Calculated properties

Al(CH3CH(CH2)CH3)2(MeCp) adsorbed on Al-terminated D023-ZrAl3(110) / rev-vdW-DF2 / minimum Al-Al bond length between adsorbate and surface: 2.83 Å / shortest adsorbate-to-substrate Al–Zr bond distance: 3.12 Å / d_max(Al-C) within the adsorbate: 2.14 Å / longest C-C bond length in the adsorbate: 1.55 Å
bare Ge(100), with buckled dimers (p(2×2)), C atom (bonded to O, and to Ge of the surface) of intact adsorbed CO, coverage 0.78 per nm² / r²SCAN ΔSCF on r²SCAN+rVV10 geometries (remark: not checked against measurements) / initial-state contribution to the carbon 1s chemical shift from carbon bonded to oxygen in CO vapour: 1.48 eV
(101) surface of α-cristobalite SiO2 with 4.9 Q³ silanols per nm², reaction O-SnCl3* + NH3 → O-SnCl2(NH2)* + HCl (co-reactant's ligand exchange; following O-H* + SnCl4 → O-SnCl3* + HCl; the grafted Sn is bonded to one O of the surface), computational cell spanning 1.63 nm^2 / r²SCAN+rVV10 / ZPE(TS) − ZPE(adsorbed reactants): -0.16 eV / ΔZPE (separated reactants → transition state): -0.04 eV / zero-point vibrational energy (ZPVE) correction to the adsorption energy prior to reaction: 0.12 eV / ZPE correction to the reaction energy from separated reactants to separated products: -0.07 eV
4H-silicon carbide, vanadium replacing Si, most favourable atomic arrangement for each defect charge / DD-r²SCAN (remark: not checked against measurements) / relaxation volume at charge -1, Fermi level at the top of the valence band: 6.3 Å^3 / trace of the relaxation volume tensor for q = -1, EF at the CBM: 5.9 Å^3 / rate of change of the formation energy with equibiaxial tensile strain in (001), charge -1, Fermi level at the top of the valence band: -163 meV/% / dE_f/dε (uniaxial stress ∥ [100], tensile ε > 0, q = -1, EF = E_VBM): -65 meV/%
HZO (HfZrO4) (space group Pc, monoclinic), O interstitial (O_{i}), total spin moment of 1 μB in the -1 charge state and 0 μB in the -2 charge state / r2SCAN (remark: one charge is never the lowest (negative U); the host also self-traps holes; such energies were too low in their lab check) / vertical optical transition energy for hole ionization at q = -1: 2.68 eV
InGaZnO4 with an amorphous structure, reaction In-O + NH3 → In-NH2 + H-O of one molecule with one In-O bond, at one 2.12 Å bond chosen for a low-lying TS, where the attacked In has 6 O neighbors and the leaving O has 1 Zn and 2 In, at 116° and 138° to the bond / transition-state theory on r²SCAN+rVV10 (remark: not checked against measurements; a learned potential made the glass; other bonds change too; the search is unsure in glasses with a metal; includes the molecule's move from another atom, where it may react more easily; no tunnelling or back reaction) / log10 of the rate constant in s⁻¹ from the pre-reaction complex at 400 °C: 10.6 / log10 of the rate constant in s⁻¹ from the pre-reaction complex at 900 °C: 11.7
a-In–Ga–Zn–O with cation ratio In:Ga:Zn = 1:1:4, O atom (bonded to 1 Ga and 2 Zn at 1.82 to 1.96 Å), melt-quench model no. 6, without defects / r2SCAN (remark: such values missed their lab check; a learned potential made the glass) / ¹⁷O quadrupole coupling constant (C_Q): 4.39 MHz / η (EFG): 0.54
Be/O co-doped Al0.75Sc0.25N (2.08% Be on metal sites, 2.08% O on anion sites) constrained to the flat-layered hexagonal geometry, zero external stress, random alloy modelled by one Al35Sc12BeN47O SQS / HSE06 on r²SCAN+rVV10 geometries (remark: not checked against measurements) / relative energy (wurtzite phase = 0): 115.9 meV per formula unit
rock salt Al0.75Sc0.25N with P on 2.08% of the anion sites, stress-free, one quasi-random Al36Sc12PN47 cell / r2SCAN (remark: the same calculation in r2SCAN+rVV10 missed its lab check) / relative energy (wurtzite phase = 0): 254.7 meV per formula unit
indium interstitial near the heterointerface of an amorphous HfO2 film on amorphous In3GaZn2O8, in a-HfO2, 0.5 Å from interface 1, nearest neighbours 5 O (q = +3) and 5 O + 1 Zn (q = +1) / r2SCAN (remark: one site in one model; a metastable level in HSE06; includes a wider rearrangement of the stack; the defect moves or rebonds away from this site; not converged with the cell's size; the same calculation in HSE06 missed its lab check) / +2/+1 trap level above the valence band edge of amorphous In3GaZn2O8: 0.65 eV
glassy Ga2O3, O atom (neighbours Ga at 1.85 Å (which has 4 O), Ga at 1.87 Å (4 O), Ga at 1.95 Å (5 O); 3.12 Å from the defect) at an O vacancy (charge 0; the missing O was bonded to 3 Ga; nearest metals Ga at 1.6 Å, Ga at 1.7 Å, Ga at 1.8 Å, Ga at 3.2 Å and Ga at 3.4 Å) / r²SCAN with half a core hole (remark: such values missed their lab check; a learned potential made the glass) / O K-edge NEXAFS onset shift referenced to the same atom without the defect: 0.02 eV / centre-of-gravity shift of the O K-edge absorption spectrum with respect to the same atom in the defect-free cell: -0.11 eV
gas-phase dissociation InMe2(NEtMe) → InMe2 + NEtMe / CCSD(T)//ωB97X-D3(BJ) (remark: not checked against measurements) / bond cleavage energy at 0 K: 2.80 eV